DFT results

crystal	functional	remark	result
LiI (110) on perovskite CaSnO3 (010)	r2SCAN+rVV10 with HSE06 band edges	-	valence band offset E_v(LiI) − E_v(CaSnO3) 1.96 eV; conduction band offset E_c(LiI) − E_c(CaSnO3) 2.71 eV
SrF2 (110) on Ba2CaWO6 (112)	r2SCAN+rVV10 with HSE06 band edges	-	valence band offset E_v(SrF2) − E_v(Ba2CaWO6) -2.32 eV; conduction band offset E_c(SrF2) − E_c(Ba2CaWO6) 2.50 eV
ThCu2P2 (0001) on YSF (0001)	r2SCAN+rVV10 with HSE06 band edges	-	valence band offset E_v(ThCu2P2) − E_v(YSF) 2.22 eV; conduction band offset E_c(ThCu2P2) − E_c(YSF) -0.967 eV
monoclinic Ga2O3 (100) on Li3TaO4 (001)	r2SCAN+rVV10 with HSE06 band edges	-	valence band offset E_v(Ga2O3) − E_v(Li3TaO4) 0.0454 eV; conduction band offset E_c(Ga2O3) − E_c(Li3TaO4) -1.94 eV
CaF2 (111) on Bi2O2Se (101)	r2SCAN+rVV10 with HSE06 band edges	-	valence band offset E_v(CaF2) − E_v(Bi2O2Se) -5.07 eV; conduction band offset E_c(CaF2) − E_c(Bi2O2Se) 3.47 eV
InN (0001)A on KInTe2 (110)	r2SCAN+rVV10 with HSE06 band edges	-	valence band offset E_v(InN) − E_v(KInTe2) -0.204 eV; conduction band offset E_c(InN) − E_c(KInTe2) -1.13 eV
LaOCl (001) on SrS (100), coincidence cell 2	r2SCAN+rVV10 with HSE06 band edges	-	valence band offset E_v(LaOCl) − E_v(SrS) -2.79 eV; conduction band offset E_c(LaOCl) − E_c(SrS) -0.603 eV
TlBr (110) on RbBr (110)	r2SCAN+rVV10 with HSE06 band edges	-	valence band offset E_v(TlBr) − E_v(RbBr) 1.19 eV; conduction band offset E_c(TlBr) − E_c(RbBr) -2.32 eV
NaBr (110) on SrZnO2 (001)	r2SCAN+rVV10 with HSE06 band edges	-	valence band offset E_v(NaBr) − E_v(SrZnO2) -0.566 eV; conduction band offset E_c(NaBr) − E_c(SrZnO2) 0.916 eV
Fm-3m SrS(100) on Fm-3m MgO(100)	r2SCAN+rVV10 with HSE06 band edges	-	valence band offset E_v(SrS) − E_v(MgO) 0.892 eV; conduction band offset E_c(SrS) − E_c(MgO) -2.38 eV
P213 RuSi(100) on I4/mmm Sr4As2O(001)	r2SCAN+rVV10 with HSE06 band edges	-	valence band offset E_v(RuSi) − E_v(Sr4As2O) 0.457 eV; conduction band offset E_c(RuSi) − E_c(Sr4As2O) -0.595 eV
SnS2 (0001) on As2Te3 (001)	r2SCAN+rVV10 with HSE06 band edges	-	valence band offset E_v(SnS2) − E_v(As2Te3) -1.85 eV; conduction band offset E_c(SnS2) − E_c(As2Te3) -0.232 eV
LiCl (100) on Cu2ZnGeS4 (001)	r2SCAN+rVV10 with HSE06 band edges	-	valence band offset E_v(LiCl) − E_v(Cu2ZnGeS4) -3.22 eV; conduction band offset E_c(LiCl) − E_c(Cu2ZnGeS4) 3.01 eV
BiOI (001) on monoclinic Al2O3 (100)	r2SCAN+rVV10 with HSE06 band edges	-	valence band offset E_v(BiOI) − E_v(Al2O3) 0.966 eV; conduction band offset E_c(BiOI) − E_c(Al2O3) -3.66 eV
SrWO4 (001) on Cu3TaS4 (100)	r2SCAN+rVV10 with HSE06 band edges	-	valence band offset E_v(SrWO4) − E_v(Cu3TaS4) -2.91 eV; conduction band offset E_c(SrWO4) − E_c(Cu3TaS4) 0.194 eV
PrOI (001) on MgO (100)	r2SCAN+rVV10 with HSE06 band edges	4f levels left out	valence band offset E_v(PrOI) − E_v(MgO) -0.580 eV; conduction band offset E_c(PrOI) − E_c(MgO) -2.95 eV
P63mc BeO(11-20) on R3m GeTe(11-20)	r2SCAN+rVV10 with HSE06 band edges	-	valence band offset E_v(BeO) − E_v(GeTe) -3.74 eV; conduction band offset E_c(BeO) − E_c(GeTe) 5.15 eV
MgF2 (110) on Ba3W2O9 (11-23), coincidence cell 3	r2SCAN+rVV10 with HSE06 band edges	-	valence band offset E_v(MgF2) − E_v(Ba3W2O9) -2.66 eV; conduction band offset E_c(MgF2) − E_c(Ba3W2O9) 2.05 eV
Fm-3m LiF(100) on Fd-3m Ge(100)	r2SCAN+rVV10 with HSE06 band edges	-	valence band offset E_v(LiF) − E_v(Ge) -5.83 eV; conduction band offset E_c(LiF) − E_c(Ge) 5.35 eV
F-43m GaAs(110) on Fd-3m La2Hf2O7(110)	r2SCAN+rVV10 with HSE06 band edges	-	valence band offset E_v(GaAs) − E_v(La2Hf2O7) 3.38 eV; conduction band offset E_c(GaAs) − E_c(La2Hf2O7) -1.22 eV
Na2Se (110) on GeAsSe (001)	r2SCAN+rVV10 with HSE06 band edges	-	valence band offset E_v(Na2Se) − E_v(GeAsSe) 0.580 eV; conduction band offset E_c(Na2Se) − E_c(GeAsSe) 1.25 eV
CaS (100) on MgAs4 (101)	r2SCAN+rVV10 with HSE06 band edges	-	valence band offset E_v(CaS) − E_v(MgAs4) -1.73 eV; conduction band offset E_c(CaS) − E_c(MgAs4) 0.259 eV
P63/mmc BN(0001) on P-3m1 MgBe2N2(0001)	r2SCAN+rVV10 with HSE06 band edges	-	valence band offset E_v(BN) − E_v(MgBe2N2) -1.86 eV; conduction band offset E_c(BN) − E_c(MgBe2N2) -1.77 eV
BaF2 (110) on LaOS (201)	r2SCAN+rVV10 with HSE06 band edges	-	valence band offset E_v(BaF2) − E_v(LaOS) -5.04 eV; conduction band offset E_c(BaF2) − E_c(LaOS) 1.28 eV